Calculated properties

Am4Mn3NiO12 (P-1) was studied in r²SCAN+U, where its density of states at the Fermi level equals 0.025 per eV per atom. Within DFT-r2SCAN, Bi3InRh4Sr2 (P-4m2) is found to have a density of states at the Fermi level of 0.65 per eV per atom. Within DFT-r2SCAN, Mg6IrBi2 (P-62m) is found to have a density of states at the Fermi level of 0.49 per eV per atom. Within DFT-r2SCAN, MgIn5Sn2 (Pbam) is found to have a density of states at the Fermi level of 0.46 per eV per atom. AgGaIn2 (P4/mmm) was studied in DFT-r2SCAN, where its density of states at the Fermi level equals 0.34 per eV per atom. Ba2CeFeO6 (Fm-3m) was studied in r²SCAN+U, where its density of states at the Fermi level equals 0.22 per eV per atom. MgCuSn (F-43m) was studied in DFT-r2SCAN, where its density of states at the Fermi level equals 0.33 per eV per atom. Within DFT-r2SCAN, CoRuSc6 (I4/mmm) is found to have a density of states at the Fermi level of 0.62 per eV per atom.